Simulation summary

According to ωB97M-V//ωB97X-D3(BJ), the gas-phase dissociation InMe(hfac)⁺ → In(hfac) + CH3⁺ (hfac: hexafluoroacetylacetonato) (remark: not checked against measurements) has a ΔE of dissociation at 0 K of 3.77 eV.
According to ωB97M-V//ωB97X-D3(BJ), the gas-phase reaction SiCl(NH2)2⁻ → Si(NH2)2 + Cl⁻ (remark: not checked against measurements) has a ΔE of dissociation at 0 K of 0.72 eV.
According to ωB97M-V//ωB97X-D3(BJ), the loss of neutral B from gas-phase B(OH2)⁺ to give H2O⁺ (remark: not checked against measurements) has a ΔE of dissociation at 0 K of 6.60 eV.
At the ωB97M-V//ωB97X-D3(BJ) level, the gas-phase dissociation MgCl(OiPr)⁻ → Mg(OiPr) + Cl⁻ (remark: not checked against measurements) shows a ΔE of dissociation at 0 K of 1.91 eV.
At the ωB97M-V//ωB97X-D3(BJ) level, the gas-phase reaction HfF3Cl⁻ → HfF2Cl + F⁻ (remark: not checked against measurements) shows a ΔE of dissociation at 0 K of 4.20 eV.
At the ωB97M-V//ωB97X-D3(BJ) level, the gas-phase dissociation GeCp2⁺ (in loosely held pieces) → GeCp + Cp⁺ (remark: not checked against measurements) shows a ΔE of dissociation at 0 K of 3.88 eV.
According to ωB97M-V//ωB97X-D3(BJ), the gas-phase dissociation B(vinyl)Cl2⁻ → B(vinyl)Cl⁻ + Cl (remark: not checked against measurements; a ground state's spin is unsure) has a ΔE of dissociation at 0 K of 5.16 eV.
At the ωB97M-V//ωB97X-D3(BJ) level, the gas-phase dissociation Sn(NEtMe)2⁻ → Sn(NEtMe)⁻ + NEtMe (remark: not checked against measurements) shows a ΔE of dissociation at 0 K of 2.35 eV.
According to ωB97M-V//ωB97X-D3(BJ), the gas-phase dissociation GaMe3(OH2)⁺ → GaMe2(OH2)⁺ + CH3 (remark: not checked against measurements) has a ΔE of dissociation at 0 K of 0.43 eV.
According to ωB97M-V//ωB97X-D3(BJ), the gas-phase dissociation BH2(vinyl)⁺ → BH(vinyl) + H⁺ (remark: not checked against measurements) has a ΔE of dissociation at 0 K of 7.97 eV.
At the ωB97M-V//ωB97X-D3(BJ) level, the gas-phase fragmentation [RuO2I2]⁺ (rearranged structure) → O⁺ + RuOI2 (remark: not checked against measurements; a ground state's spin is unsure) shows a ΔE of dissociation at 0 K of 8.30 eV.
At the ωB97M-V//ωB97X-D3(BJ) level, the gas-phase dissociation In(CH2Ph)Cl2⁺ → InCl2 + CH2Ph⁺ (remark: not checked against measurements) shows a ΔE of dissociation at 0 K of 1.09 eV.
At the ωB97M-V//ωB97X-D3(BJ) level, the gas-phase dissociation MoO2(acac)⁻ → MoO(acac)⁻ + O (acac: acetylacetonato) (remark: not checked against measurements; a ground state's spin is unsure; spin-contaminated) shows a ΔE of dissociation at 0 K of 6.70 eV.
According to ωB97M-V//ωB97X-D3(BJ), the Ge(NH2)3⁻ + F dissociation channel of isolated GeF(NH2)3⁻ (remark: not checked against measurements; the ion is at best metastable) has a ΔE of dissociation at 0 K of 3.62 eV.
According to ωB97M-V//ωB97X-D3(BJ), the gas-phase dissociation MoH2Cl4⁻ (rearranged) → MoHCl4⁻ + H (remark: not checked against measurements; unsure, as CCSD(T) disagrees) has a ΔE of dissociation at 0 K of 2.09 eV.
At the ωB97M-V//ωB97X-D3(BJ) level, the gas-phase dissociation MoO2Et⁻ (rearranged) → Mo(O)Et⁻ + O (remark: not checked against measurements; a ground state's spin is unsure) shows a ΔE of dissociation at 0 K of 8.35 eV.